Simulation summary

Compound & Symmetry & System & Functional & Result \\
\hline
Ba$_3$BiO & Pm$\bar{3}$m & +2% biaxial strain in the (111) plane, other dimensions held & r2SCAN & mean density of states in a window of roughly ±0.2 eV centred on E$_F$ 0.549 states/eV per atom; strain energy per atom 6.593 meV atom⁻¹; mean in-plane normal stress in the tension-positive convention 1.734 GPa \\
CuAl$_8$ & I4/mmm & - & MS0 & mean density of states in a window of roughly ±0.2 eV centred on E$_F$ 0.318 states/eV per atom \\